Simulation summary

GGA-PBEsol gives aluminum [Fm-3m] (uniaxial tension along [111] superimposed on a constant hydrostatic tensile stress of 2 GPa, other stress components relaxed, stress and strain relative to the hydrostatic state) (remark: not checked against measurements; in r2SCAN an instability sets in before the peak) an ideal tensile strength (first maximum of the true stress) of 9.85 GPa and an engineering tensile strain at peak stress of 27.5 %. ωB97X-D3(BJ) predicts that gaseous ZnBr⁺ (singlet, cation of: zinc monobromide) has a zero-point energy correction of 0.022 eV and a harmonic frequency ω_e of 352 cm-1.